Calculated properties

gaseous Si(vinyl)F3, name: trifluoro(vinyl)silane
functional: binary-encounter-Bethe (BEB) theory on G0W0 levels//ωB97X-D3(BJ)
remark: not checked against measurements
total electron impact ionisation cross-section at 12 eV: 0.0537 Å²
total electron impact ionisation cross-section at 15 eV: 0.492 Å²
total electron impact ionisation cross-section at 20 eV: 2.06 Å²
total electron impact ionisation cross-section at 30 eV: 5.41 Å²
total electron impact ionisation cross-section at 50 eV: 8.72 Å²
total electron impact ionisation cross-section at 70 eV: 9.89 Å²